Task: estimate the LDA result for the (100) Mn2ZrB2 surface in I4/mmm (slab thickness = 11.8 Å).
Answer: calculated energy gap 0.00 eV

Task: estimate the LDA result for FeYGe2 in R-3m (remark: not the ground state).
Answer: DOS within ~0.4 eV of EF 0.819 states/eV per atom, spin polarization around the Fermi energy -39.00 % and maximum local spin moment 1.416 Bohr magnetons